Computed values

ordered MgGe<sub>0.5</sub>Si<sub>0.5</sub>N<sub>2</sub> (I-42m) | DFT-HSE06 | theoretical lowest direct bandgap: 3.98 eV | density: 3.88 g/cm^3 | energy above the convex hull of competing phases: 123 meV atom⁻¹
HfReSi(11-21) (P-62m) | the study of adsorption in HSE06+D4 (starting from r2SCAN's structures) (remark: on one of two sides that nearly tie) | ΔE<sub>ads</sub> of H (HSE06-D4): -1.53 eV